crystal & symmetry & functional & result \\
\hline
orthorhombic Ba2PtZn & Amm2, No. 38 & r²SCAN & shortest Pt–Zn distance 2.59 Å; shortest Ba–Pt distance 3.27 Å; shortest Ba–Zn distance 3.31 Å \\
monoclinic InHfF5 & P21/c, No. 14 & r²SCAN & shortest Hf–F distance 2.02 Å; shortest In–F distance 2.57 Å \\
rhombohedral Ti2NbNi2Zn2 & R-3m, No. 166 & r²SCAN & shortest Ni–Zn distance 2.41 Å; shortest Ti–Ni distance 2.44 Å; shortest Nb–Zn distance 2.74 Å \\
rhombohedral RaThP2 & R-3m, No. 166 & r2SCAN+rVV10 & shortest Th–P distance 2.94 Å; shortest Ra–P distance 3.36 Å \\
monoclinic CaMg9Au3 & C2/m, No. 12 & r²SCAN & shortest Mg–Au distance 2.80 Å; shortest Ca–Mg distance 3.38 Å \\
KAgF3 & Pnma & r²SCAN & shortest Ag–F distance 2.08 Å; shortest K–F distance 2.69 Å \\
hexagonal WMoCo6 & P-6m2, No. 187 & r²SCAN & distance between nearest cobalt atoms 2.47 Å; shortest Mo–Co distance 2.54 Å; shortest W–Co distance 2.54 Å \\
orthorhombic SrRhPt & Imma, No. 74 & r²SCAN & distance between nearest rhodium atoms 2.73 Å; distance between nearest platinum atoms 2.74 Å; shortest Sr–Pt distance 3.20 Å \\
tetragonal Ac2MgGeO6 & P4/mmm, No. 123 & r²SCAN & shortest Ge–O distance 1.86 Å; shortest Mg–O distance 1.99 Å; shortest Ac–O distance 2.78 Å \\
tetragonal Sr2BiNbO6 & P4mm, No. 99 & r²SCAN & shortest Nb–O distance 1.84 Å; shortest Bi–O distance 2.16 Å; shortest Sr–O distance 2.54 Å \\
rhombohedral Zr3O & R32, No. 155 & r²SCAN & shortest Zr–O distance 2.27 Å \\
Ca2Cu2Al3 & C2/m & r²SCAN & shortest Cu–Al distance 2.48 Å; shortest Ca–Cu distance 2.94 Å \\
cubic NiPt(CN)6 & Fm-3m, No. 225 & r²SCAN & shortest C–N distance 1.15 Å; shortest Pt–C distance 2.01 Å; shortest Ni–N distance 2.04 Å \\
hexagonal Ba2Mg2GeSi & P-6m2, No. 187 & r²SCAN & shortest Mg–Ge distance 2.72 Å; shortest Mg–Si distance 2.72 Å; shortest Ba–Mg distance 3.62 Å \\
NiMnTeS & R3m & r2SCAN+rVV10 & shortest Ni–S distance 2.21 Å; shortest Mn–S distance 2.42 Å; shortest Ni–Te distance 2.47 Å \\
tetragonal Sc5ZrRu4 & P4/mmm, No. 123 & r²SCAN & shortest Sc–Ru distance 2.69 Å; distance between nearest zirconium atoms 3.21 Å \\
La8Y6Mg & R-3 & r²SCAN & shortest Y–Mg distance 3.60 Å; shortest La–Y distance 3.64 Å \\
monoclinic Sc2Pd3Cu2 & C2/m, No. 12 & r²SCAN & distance between nearest copper atoms 2.59 Å; shortest Pd–Cu distance 2.64 Å; shortest Sc–Pd distance 2.71 Å \\
tetragonal Cs3CdCl5 & I4/mcm, No. 140 & r2SCAN+rVV10 & shortest Cd–Cl distance 2.46 Å; shortest Cs–Cl distance 3.36 Å \\
orthorhombic Y2Ni2Ag & Cmmm, No. 65 & r²SCAN & distance between nearest nickel atoms 2.37 Å; shortest Ni–Ag distance 2.76 Å; shortest Y–Ni distance 2.81 Å \\
rhombohedral Li2PaSbO6 & R-3, No. 148 & r²SCAN & shortest Li–O distance 1.96 Å; shortest Sb–O distance 1.99 Å; shortest Pa–O distance 2.18 Å \\
BiMnO4 & I41md & r2SCAN+U & shortest Mn–O distance 1.94 Å; shortest Bi–O distance 2.10 Å \\
tetragonal Y3AgGa12 & P4/mmm, No. 123 & r²SCAN & distance between nearest gallium atoms 2.81 Å; shortest Ag–Ga distance 2.84 Å; shortest Y–Ga distance 2.97 Å \\
FeCo6Ga5 & Cmmm & r²SCAN & shortest Co–Ga distance 2.45 Å; shortest Fe–Co distance 2.47 Å \\
triclinic C10H9O3N2Cl·H2O & P1, No. 1 & r2SCAN+rVV10 & shortest C–Cl distance 1.73 Å \\
Ag12Zn3Sn & P4/mmm & r²SCAN & distance between nearest silver atoms 2.84 Å; shortest Ag–Zn distance 2.84 Å; shortest Ag–Sn distance 2.91 Å \\
tetragonal Ba2Ca4Rh & I4/mmm, No. 139 & r²SCAN & shortest Ca–Rh distance 2.67 Å; shortest Ba–Ca distance 4.08 Å \\
rhombohedral SrNiCuZn & R3m, No. 160 & r²SCAN & shortest Ni–Zn distance 2.43 Å; shortest Cu–Zn distance 2.45 Å; shortest Sr–Ni distance 2.93 Å \\
tetragonal CaPd2CuAs & P4/nmm, No. 129 & r²SCAN & shortest Cu–As distance 2.29 Å; shortest Pd–As distance 2.49 Å; shortest Ca–Cu distance 3.11 Å \\
Ti4SnC3 & P63/mmc & r²SCAN & shortest Ti–C distance 2.08 Å; shortest Ti–Sn distance 2.96 Å \\
monoclinic TaNb3Ru6 & P21/m, No. 11 & r²SCAN & shortest Ta–Ru distance 2.51 Å; shortest Nb–Ru distance 2.58 Å \\
monoclinic K3YAc2O6 & C2/m, No. 12 & r²SCAN & shortest Y–O distance 2.33 Å; shortest Ac–O distance 2.53 Å; shortest K–O distance 2.78 Å \\